When BaCaGe in P4/nmm (temperature: 300, doping: 20) is calculated with a relaxation time of 10 fs in r2SCAN with spin-orbit coupling, the n-type PF_max (300 K, τ = 10 fs) is 2.4 μW/(cm K²) and the power factor S²σ at optimal hole doping at room temperature for a relaxation time of 10 fs is 6.4 μW/(cm K²). When ZnGaBS4 in I-4 (temperature: 300, doping: 19) is calculated with a relaxation time of 10 fs in r2SCAN, the n-type PF_max (300 K, τ = 10 fs) is 3.1 μW/(cm K²) and the power factor S²σ at optimal hole doping at room temperature for a relaxation time of 10 fs is 25.1 μW/(cm K²).